1. Li2PbS3 in No. 44, fixed Li2SnS3 cell: HSE computed band gap 2.01 eV
2. CdPd in No. 221: AM05 computed band gap 0.00 eV
3. 10H-CSi in No. 156, -0.5% equibiaxial strain in (10-10): GGA-PBEsol computed band gap 1.86 eV [experiment: unstrained CSi (4H, P63mc): band gap = 3.26 eV (indirect)]
4. As3GaIn4N2 in No. 44: Hartree-Fock computed band gap 4.38 eV
5. InSnBi in F-43m: MS-B86bl computed band gap 0.00 eV
6. SrPtO3 in Cmcm: optB88-vdW computed band gap 0.84 eV
7. BeCa2N2 in No. 139: PBE0-1/3 computed band gap 3.28 eV
8. ordered Sc0.75Al0.25N in No. 139, +1% equibiaxial strain in (001): HSEsol computed band gap 1.31 eV
9. ordered ZnGePSb0.5As0.5 in No. 1, (001) in-plane biaxial strain of +2.4%, no out-of-plane cell relaxation: LDA (remark: doubtful: the gap is so narrow that the bands may be crossed or inverted) computed band gap 0.02 eV
10. F6RhZn in No. 148, +2.4% equibiaxial strain in (0001): r2SCAN+rVV10 computed band gap 0.36 eV
11. AuLiTe2 in No. 156: GGA-PBEsol computed band gap 0.00 eV
12. ordered Mo0.25W0.75Se2 in No. 187: HISS computed band gap 1.88 eV
13. AlGa2Ir2Ti3Zn in No. 38: optB88-vdW computed band gap 0.00 eV
14. zinc-blende MgSe in No. 216, -0.8% equibiaxial strain in (001): HSE computed band gap 3.65 eV [experiment: unstrained MgSe (zinc blende, F-43m): band gap = 4.05 eV (300 K)]
15. Al in No. 166: GGA-PBEsol computed band gap 0.00 eV [experiment: Al (phase not stated): band gap = 0 eV (a metal, no gap)]
16. ordered HgS0.25Se0.5Te0.25 in No. 25, fixed Cd4SSe2Te cell: HISS computed band gap 0.17 eV
17. Mo2P3 in No. 187: HISS+SOC computed band gap 0.00 eV
18. Br6Cs2Se in No. 225: r²SCAN computed band gap 2.09 eV
19. In2SeCl4 in I4/mmm: HSE computed band gap 2.58 eV
20. ordered Hg0.75Mg0.25S0.5Se0.5 in No. 35: B1WC computed band gap 0.98 eV
21. In2NSb in No. 160: LDA computed band gap 0.00 eV
22. HgSc2SeTe3 in P1: B1WC computed band gap 1.81 eV
23. α-Bi2O5Se, +0.8% equibiaxial strain in (100): RS-DDH computed band gap 4.46 eV
24. Co2P2Zr in No. 139: HSE computed band gap 0.00 eV
25. K3NbO4 in No. 44, fixed Tl3NbO4 cell: r²SCAN computed band gap 3.42 eV
26. CsHO in No. 36: DD-r2SCANH computed band gap 7.47 eV
27. ordered Cs0.5Rb2.5CO3F in No. 6: HSE computed band gap 4.90 eV
28. Cd3Zn4Se7 in R3m: HSEsol+SOC computed band gap 1.52 eV
29. RbNa2AgSO in Pmn21: GGA-PBEsol computed band gap 1.71 eV
30. MgO6V2 in No. 12, under uniaxial strain of -1.2% in the [100] direction: HSE (remark: doubtful: a label or description may not fit the structure that was computed) computed band gap 4.16 eV
31. AuCuHgS4Si in No. 82: TM computed band gap 0.17 eV
32. Ga2S2Te in No. 9, under uniaxial strain of -3% in the [100] direction: LMBJ computed band gap 2.62 eV